formula	system	method	remark	Gibbs free energy change at 200 °C for gaseous reactants and products each at 1 bar [eV]	Gibbs free energy change at 300 °C for gaseous reactants and products each at 1 bar [eV]	Gibbs free energy change at 400 °C for gaseous reactants and products each at 1 bar [eV]
reaction Ni(tmeda)Cl2(g) + 2 Al(C2H5)3(g) → Ni(s) + 2 Al(C2H5)2Cl(g) + tmeda(g) + C2H4(g) + C2H6(g)	tmeda: tetramethylethylenediamine	rev-vdW-DF2	this method missed its lab check, putting depositions too far uphill	-3.24	-3.54	-3.84